compound, symmetry, case, theory, unit-cell parameter a [angstrom], cell parameter along the c axis [angstrom], theoretical density [g/cc], average nearest-neighbor distance ⟨dNN⟩ [angstrom], min. Cu–1NN distance [angstrom], longest center-to-vertex distance in the Cu coordination polyhedron [angstrom]
Na2CuCl3, P-3m1, at 6 GPa, PBEsol, 3.677, 8.859, 3.456, 2.559, 2.476, 2.476